Q: What does RPBE//rev-vdW-DF2 give for the reaction TiCl4* + AlH2* → AlH2Cl* + TiCl3* on Al-terminated Al3Ti(110) (remark: this method puts whole depositions too far uphill)?
A: The reaction energy (each species adsorbed separately) is -0.10 eV.

Task: estimate the r²SCAN+rVV10 result for the reaction HfCp(NMe2)3 → C11H22HfN3* + H* (by C-H scission; HfCp(NMe2)3 = (cyclopentadienyl)tris(dimethylamido)hafnium) at a full inhibitor layer of butanal (bound by butanal → C4H7O* + ½ H2; 3.8 per nm²) on clean Ru(0001) (simulation cell cross-section 1.57 nm²) (remark: not checked against measurements; a product has no bond to the surface, and might desorb).
Answer: reaction energy (from the separated reactants to the adsorbed products) -0.19 eV

Q: What does optB88-vdW//rev-vdW-DF2 give for the dissociation of Al(N(CH3)2)2(Me-amd)* into Al(N(CH3)2)2* and Me-amd* on Al/Rh-terminated RhAl(110) (Me-amd: N,N'-dimethylacetamidinate) (remark: this method puts whole depositions too far uphill)?
A: The reaction energy (each species adsorbed separately) is 0.00 eV.

Q: What does rev-vdW-DF2 give for the surface reaction HI_ads + F_ads → HF_ads + I_ads on Mo(110) (remark: not checked against measurements)?
A: The reaction energy (each species adsorbed separately) is -0.76 eV.

Q: What does RPBE//rev-vdW-DF2 give for the reaction Al(iPr-amd)Cl* → Al(iPr-amd)* + Cl* on Al/Co-terminated CoAl(110) (iPr-amd: N,N'-diisopropylacetamidinate) (remark: this method puts whole depositions too far uphill; the program warned about an electronic state)?
A: The reaction energy (each species adsorbed separately) is -0.06 eV.

Task: estimate the r²SCAN+rVV10 result for the reaction AcOH → OAc* + H* (by O-H scission, opening one of the surface's Si-O bonds; AcOH = acetic acid) on amorphous SiO2 surface with an OH density of 4.1 nm⁻² (simulation cell cross-section 1.45 nm²) (remark: not checked against measurements; one patch of a glass that a learned potential made; the slab has a lower form).
Answer: reaction energy (from the separated reactants to the adsorbed products) -0.92 eV

Q: What does r²SCAN+rVV10//rev-vdW-DF2 give for CH3C(CH3)NH_ads → CH3C(CH3)N_ads + H_ads on aluminum-terminated Al3Ta(110) (remark: not checked against measurements)?
A: The reaction energy (each species adsorbed separately) is -0.12 eV.

Q: What does rev-vdW-DF2 give for the reaction Cu(P(CH3)3)* → Cu* + P(CH3)3* on Cu(111) (remark: this method puts whole depositions too far uphill)?
A: The reaction energy (each species adsorbed separately) is 0.17 eV.

Q: What does optB88-vdW//r²SCAN+rVV10 give for the reaction O-[C4H12NSi]* + HfCpCl3 → O-Hf(C5H5)Cl2* + [C4H12NSi]Cl (HfCpCl3 = trichloro(cyclopentadienyl)hafnium) at a full inhibitor layer of bis(dimethylamino)dimethylsilane (bound by SiMe2(NMe2)2 + H* → SiC4H12N* + C2H7N; 1.7 per nm²) on amorphous HfO2 with 6.7 OH per nm² (1.19 nm² cell) (remark: not checked against measurements; one patch of a glass that a learned potential made)?
A: The reaction energy (from the separated reactants to the adsorbed products) is 0.12 eV and the reaction energy (from the separated reactants to the separated products) is 0.30 eV.

Task: estimate the HSE06-D3(BJ)//r²SCAN+rVV10 result for the reaction [C4H7O]H* + RuO4 → [C4H7O]ORuO2(OH)* at a full inhibitor layer of butanal (bound by butanal → C4H8O*; 0.9 per nm²) on amorphous Si3N4 with 4.3 NH2 and 4.3 NH per nm² (1.16 nm² cell) (remark: not checked against measurements; its edge-sharing tetrahedra may be unusually reactive; one patch of a glass that a learned potential made; the slab has a lower form).
Answer: reaction energy (from the separated reactants to the adsorbed products) -2.75 eV

Task: estimate the rev-vdW-DF2//r²SCAN+rVV10 result for the reaction HfCp2Me2 → Hf(C5H5)Me2* + C5H5* (HfCp2Me2 = bis(cyclopentadienyl)dimethylhafnium) on bare TiN(100) (1.16 nm² cell) (remark: not checked against measurements).
Answer: reaction energy (from the separated reactants to the adsorbed products) -0.72 eV

Task: estimate the optB88-vdW//rev-vdW-DF2 result for the reaction CH3CO* → CH2CO* + H* on Ir(211) (remark: not checked against measurements).
Answer: reaction energy (each species adsorbed separately) 0.10 eV